First-principles data

r²SCAN+U+rVV10 shifted to the HSE06 gap run on Br8CeFe2 (space group C2/m, No. 12) finished: refractive index at 589 nm (at 22° from c) = 1.85, refractive index at 589 nm (along b) = 2.03, refractive index at 589 nm (at 23° from a) = 2.06
r²SCAN run on Hf2PtSi2 (space group P4/mbm, No. 127) finished: shear modulus = 97.7 GPa, Young's modulus = 249 GPa, Poisson ratio = 0.28, density = 12.4 g/cm³, hydrostatic bulk modulus = 185 GPa, universal anisotropy index = 0.33
r²SCAN+rVV10 run on NdRbTe4 (space group P4/nbm, No. 125) finished: distance to the next valence band = 0.70 eV
r²SCAN+U run on MoO3Y (space group Pnma, No. 62) finished: hole mass (along a) = 3.6 m_e, hole mass (along b) = 3.8 m_e, hole mass (along c) = 5.2 m_e
r²SCAN run on CHfZr (space group P3m1, No. 156) finished: states at the Fermi level = 0.53 per eV per atom
r²SCAN run on BaMg3Au (space group P21/m) (remark: metallic, and in good metals electrons carry most of the heat) finished: bulk over shear modulus = 2.75, longitudinal sound speed = 3.16 km/s, transverse sound speed = 1.56 km/s, mean sound speed = 1.75 km/s, Debye temperature = 174 K, minimum lattice thermal conductivity = 0.39 W/(m K)
r²SCAN+U run on F4FeSr (space group I4/mcm, No. 140) finished: gap slope with pressure = -19.3 meV/GPa, computed gap slope with log volume = 1.34 eV, computed least direct gap slope with log volume = 1.41 eV, log moment slope with log volume = 0.04, hydrostatic bulk modulus = 69.4 GPa
r²SCAN run on LiCdF4 (space group P-1) finished: electron effective mass = 9.20 electron masses